Computed values

4H-silicon carbide, B incorporated on the Si sublattice adjacent to O incorporated on the C sublattice, 4H polytype, charge 0, spin 1/2, on the hexagonal site of C and the quasi-cubic site of Si, about Cs symmetry, nucleus: C with 4 Si at 1.88 to 1.92 Å, 4.41 Å from the atom with the most spin by r2SCAN on HSE06 geometries (remark: in a test radical the isotropic part was over 25% off the all-electron value) => A_iso(¹³C) 29.1 MHz, anisotropic ¹³C HFC A_aniso (A∥ = A_iso + 2A_aniso) 1.25 MHz